Crystal & Space group & Functional & Calculated bandgap energy [eV] \\
\hline
Cs2Ni3S4 & P63/mmc & HSE06 hybrid DFT & 2.38 \\